First-principles data

When NbSeSH in P3m1 (3 + 3 superlattice) is calculated with SevenNet-0+D3(BJ) (machine-learned potential), the isotropic shear modulus μ (Hill approximation) is 20.11 GPa, the VRH-averaged elastic modulus E is 55.41 GPa and the ν (Hill average) is 0.377.